| compound | symmetry | case | theory | remark | net magnetic moment of the simulation cell (spin only) [μB] |
|---|---|---|---|---|---|
| C2Ga2MnV3 | P3m1, No. 156 | Ti atom occupying a Mn lattice site, 1/4 substitution | r2SCAN meta-GGA | doubtful | 8.345 |